r2SCAN meta-GGA predicts that the Ir_Ta defect (6-fold site) in TaN (P-62m) (1 out of 18) (remark: doubtful: a label or description may not fit the structure that was computed) has a mean distance from the doped site to its 6 nearest neighbours of 2.277 Å.